crystal	space group	method	volume per atom [A^3/atom]
Cu3Ni4O12Y	Im-3, No. 204	r2SCAN+U	9.3
CsPbVO4	P21/m	DFT-r2SCAN	20.9
AgPu2Rb3Se6	C2/m, No. 12	r2SCAN+rVV10	30.1
C2NiTm	Amm2, No. 38	DFT-r2SCAN	11.6
La3Mg2Sb6	C2/m, No. 12	r2SCAN+rVV10	29.7
F6PtRb2	P-3m1, No. 164	DFT-r2SCAN	16.2
TlAgPdBr5	C2/c	r2SCAN+rVV10	30.2
CuHfPdTi	P4mm, No. 99	DFT-r2SCAN	16.1
Eu2I2S	R-3m, No. 166	r2SCAN+rVV10	34.6
Ca2Mg3Rh2	C2/m, No. 12	DFT-r2SCAN	21.8
V3Mn4Co	P4/mmm	DFT-r2SCAN	12.7
MgAgGa4	P2/m	DFT-r2SCAN	17.8
Cu4HfY	P4/mmm, No. 123	DFT-r2SCAN	16.1
BIn2LaRu2	P4/mmm, No. 123	DFT-r2SCAN	18.7
PdRhZr2	Amm2, No. 38	DFT-r2SCAN	18.5
FeMn11O48P12	Pm, No. 6	r2SCAN+U	11.5
Sc8CoPt2	C2/m	DFT-r2SCAN	20.3
GePRh2Sr	I4mm, No. 107	DFT-r2SCAN	19.1
CmMo2O7F	P2/c, No. 13	DFT-r2SCAN	15.6
Ca4AgAuN	Cmcm	DFT-r2SCAN	24.6
Br4CuKSr	P21/m, No. 11	r2SCAN+rVV10	29.6
NbScZn8Zr2	R3m, No. 160	DFT-r2SCAN	16.1
B3ClLa2	P-6m2, No. 187	DFT-r2SCAN	18.1
Au2MgTi	Pmmm, No. 47	DFT-r2SCAN	17.2